- Mn on the Mo site at the (112)[1-10] symmetric tilt grain boundary in C11b MoSi$_{2}$, most stable site, one solute atom per 0.82 nm²: DFT (r2SCAN) shortest Mn-Si distance from the solute 2.37 angstrom, shortest Mn-Mo distance from the solute 3.09 angstrom, atoms-in-molecules (AIM) charge of the Mn solute atom 0.20 e, magnetic moment of the Mn solute (Hirshfeld) 1.37 μ_B, Mn solute Voronoi volume 13.6 Å³